First-principles data

At the r²SCAN level, F occupying an interstitial site at the coincidence boundary between Al3Sc(111) and Ti-terminated TiN(111) (most stable site, one solute atom per 0.87 nm², matched at 1:4 surface cells, rotated by 0°, TiN strained by -3.4% and -3.4%) (remark: an idealized interface, with no sites tried inside the TiN) shows a minimum F-Sc distance from the solute of 1.97 Å, a minimum F-Ti distance from the solute of 1.97 Å, a minimum F-N distance from the solute of 2.58 Å, a q_Bader of the F solute of -0.86 e, a magnetic moment of the F solute (Hirshfeld) of 0.00 μB and a volume of the Voronoi polyhedron around the F solute of 10.9 Å^3.